Calculated properties

Compound	Space group	Case	Theory	Remark	Isotropic ¹¹⁵In hyperfine coupling a [MHz]	Axial ¹¹⁵In hyperfine coupling b (A∥ = a + 2b) [MHz]
bixbyite In2O3	Ia-3	Ga on In's site next to N on O's site, charge 0, spin 1/2, on the In site with 6 O at a mean 2.19 Å, about C1 symmetry, nucleus: In with 5 O at 2.10 to 2.22 Å and 1 N at 2.49 Å, 2.49 Å from the atom with the most spin	DD-PBE0 on HSE06 geometries	the isotropic part lacks core polarization	-197	13.4